DFT results

Formula; Method; Remark; Result
gas-phase dissociation SiMe2(NHSiMe3) → SiMe(NHSiMe3) + CH3; PBE0-D3(BJ)//ωB97X-D3(BJ); not checked against measurements; D_0 2.27 eV
the gas-phase reaction AlH2(N(CH3)2) → AlH(N(CH3)2) + H; rev-vdW-DF2//PBE0-D3(BJ); not checked against measurements; Δ_rH(298 K) 349.6 kJ/mol